[rev-vdW-DF2//r2SCAN+rVV10] clean Ru(0001) surface, reaction Ru(cymene)(chd) → C16H21Ru* + H* (by C-H scission; Ru(cymene)(chd) = (1,3-cyclohexadiene)(p-cymene)ruthenium) at a full inhibitor layer of acetic acid (bound by AcOH → C2H3O2* + ½ H2; 7.6 per nm²), less one molecule per cell,, 1.57 nm² surface unit cell (remark: not checked against measurements): transition-state energy (relative to the separated reactants) = 1.40 eV, activation barrier (from the adsorbed state) = 1.88 eV, shift of the transition-state energy by the inhibitor (inhibited less uninhibited surface, each at its best site) = 3.23 eV, reaction energy (from the separated reactants to the adsorbed products) = 0.96 eV
[rev-vdW-DF2 on r2SCAN+rVV10 geometries] Si3N4 with an amorphous structure, reaction Si-N + H2S → Si-SH + H-N of one molecule with one Si-N bond, one bond chosen for a low-lying TS, d(Si–N) = 1.82 Å, ∠Si–N–Si = 90° and 134° from this bond, 4 N on the attacked Si, 3 Si on the leaving N (remark: barely checked against measurements; a learned potential made the glass; other bonds change too; probably about 0.2 eV too low, to judge by coupled cluster on molecules; the highest of 2 saddles): transition-state energy (relative to the free gas and the empty glass) = 3.32 eV
[optB88-vdW//r2SCAN+rVV10] a-SiO2 with an OH site density of 4.1 sites/nm², reaction O-H* + Hf(NEtMe)4 → O-Hf(NEtMe)3* + HNEtMe (Hf(NEtMe)4 = tetrakis(ethylmethylamido)hafnium) at a full inhibitor layer of acetic acid (bound by AcOH + OH* → C2H3O2* + H2O; 3.4 per nm²), 1.45 nm² surface unit cell (remark: not checked against measurements; from a constrained structure, not a true saddle; one patch of a glass that a learned potential made; the slab has a lower form): transition-state energy (relative to the separated reactants) = -0.72 eV, activation barrier (from the adsorbed state) = 0.58 eV
[ωB97M-V//r2SCAN+rVV10] a-HfO2 with an OH site density of 6.7 sites/nm², reaction O-H* + WCl5 → O-WCl4* + HCl, 1.19 nm² surface unit cell (remark: r2SCAN+rVV10 missed its lab check on barriers; a higher saddle may lie on the way; one patch of a glass that a learned potential made; other bonds change too; the saddle may be that of another motion): transition-state energy (relative to the separated reactants) = -2.28 eV
[r2SCAN+rVV10] hydrogenated amorphous silicon carbonitride (SiCN:H) with 39% H (modelled as Si36N22C28H54), reaction Si-C + HBr → Si-Br + H-C of one molecule with one Si-C bond, at one 1.87 Å bond picked as typical, with the attacked Si bonded to 1 N and 3 C, and the leaving C to 2 H and 2 Si at angles of 105°, 113° and 117° to the bond (remark: barely checked against measurements; the glass is a bond-switching model; other bonds change too; probably about 0.2 eV too low, to judge by coupled cluster on molecules; the highest of 2 saddles): transition-state energy (relative to the free gas and the empty glass) = 1.93 eV, activation barrier (from the molecule's lowest state beside the bond) = 2.37 eV
[optB88-vdW//r2SCAN+rVV10] amorphous Al2O3 with 7.2 OH per nm², reaction acetone → C3H5O* + H* (as an enolate), 1.11 nm² cell (remark: r2SCAN+rVV10 missed its lab check on barriers; a lower path may exist; one patch of a glass that a learned potential made; other bonds change too; the slab has a lower form): transition-state energy (relative to the separated reactants) = -0.02 eV
[optB88-vdW//r2SCAN+rVV10] a-Ta2O5 with an OH site density of 4.7 sites/nm², reaction O-H* + HfCl4 → O-HfCl3* + HCl at a full inhibitor layer of butylphosphonic acid (bound by BuPO3H2 + OH* → PC4H10O3* + H2O; 4.7 per nm²), less one molecule per cell,, 1.27 nm² surface unit cell (remark: not checked against measurements; an unconfirmed saddle; one patch of a glass that a learned potential made; the reference layer relaxed to a lower form; the slab has a lower form): transition-state energy (relative to the separated reactants) = 0.54 eV, activation barrier (from the adsorbed state) = 2.19 eV, shift of the transition-state energy by the inhibitor (inhibited less uninhibited surface, each at its best site) = 1.87 eV
[r2SCAN+rVV10] ZrO2 with an amorphous structure, reaction Zr-O + NH3 → Zr-NH2 + H-O of one molecule with one Zr-O bond, for one representative 2.05 Å Zr–O bond, attacked Zr coordinated by 7 O, leaving O by 3 Zr, at 98° and 140° to the breaking bond (remark: barely checked against measurements; a learned potential made the glass; other bonds change too; probably about 0.2 eV too low, to judge by coupled cluster on molecules; the search is unsure in glasses with a metal; the attacked bond doesn't fully break; includes a lasting rearrangement of the glass): transition-state energy (relative to the free gas and the empty glass) = 2.44 eV